Calculated properties

Formula  Space group  Functional  Theoretical minimum direct band gap [eV]  Calculated density [g/cm3]  Decomposition energy ΔEd (compound minus competing phases) [meV/atom]
Li2LuYO4  P21  HSE  6.04  6.63  44